Simulation summary

r²SCAN predicts that a Ga atom (bonded to 4 O; to 5 O without the defect; 2.51 Å from the defect) at interstitial H (charge -1; as a hydroxyl; nearest metals Zn at 2.4 Å, Ga at 2.5 Å, Ga at 2.5 Å, In at 2.7 Å and Zn at 3.2 Å) in amorphous InGaZnO4 (remark: not checked against measurements; a learned potential made the glass; metals trap two of the electrons, and in HSE06 such forms are almost never as stable as charge +1; includes a lasting rearrangement of the glass; without the cell's charged background, about 0.2 eV higher per unit of positive charge; with the core hole its sign may differ) has an initial-state Ga 1s binding-energy shift (relative to its element's mean in the defect-free film) of 0.02 eV and an initial-state Ga 1s binding-energy shift (relative to the same atom without the defect) of -0.11 eV.